DFT results

CaF2 [Fm-3m], cleavage on the (110) plane, fluorite-type structure | r²SCAN (remark: this method missed its lab check; leaves out plastic flow and lattice trapping) | minimum Griffith mode-I fracture toughness over crack-front directions 0.396 MPa m^0.5 | Griffith fracture toughness K_Ic (max. over crack front orientations) 0.417 MPa m^0.5
dissociation of adsorbed SiCl2 into adsorbed SiCl and Cl on Mo(111) | harmonic transition-state theory on r2SCAN+rVV10//rev-vdW-DF2 (remark: the same calculation in rev-vdW-DF2 missed its lab check on barriers; further bonds break past the saddle) | log10(kf/s⁻¹) at 200 °C 11.7 | log10(kf/s⁻¹) at 300 °C 11.9 | log10(kf/s⁻¹) at 400 °C 12.0 | base-10 logarithm of the per-site reverse rate constant in s⁻¹ at 300 °C and unit coverages -1.9 | log10 of the reaction probability per gas-surface collision at 300 °C 0.0